DFT results

[r2SCAN+D3(BJ)] trigonal HfSe8W2 in P-3m1, #164: theoretical smallest direct gap = 0.703 eV
[MACE-MPA-0 (machine-learned potential)] triclinic rubidium orthosilicate (Rb4SiO4) in P-1, #2, ε_[100] = -3%, uniaxial: energy relative to the unstrained cell = 2.906 meV/atom, uniaxial stress, positive in tension = -1.492 GPa
[HSE06 hybrid DFT] trigonal CaHfN2O8 in P-3, #147: mean electron effective mass = 3.50 m_e
[DFT (PBEsol)] Ba3Bi2 in R-3c: formation energy = -0.9 eV/atom
[GW (G0W0@r2SCAN)] HfGeO4 in I41/a: theoretical smallest direct gap = 6.728 eV
[PBEsol+DMFT] Mn5Ga in Cmmm, -0.5% biaxial strain in the (001) plane: largest lasting moment of a d shell in the paramagnet = 2.731 μB, largest instantaneous moment of a d shell = 3.090 μB
[r2SCAN meta-GGA] hexagonal LaPZn in P6_3/mmc, #194: volume = 21 Å³/atom
[r2SCAN+D3(BJ)] monoclinic SSeW in Pm, #6, ε_[001] = +0.75%, uniaxial: mean electron effective mass = 0.49 m_e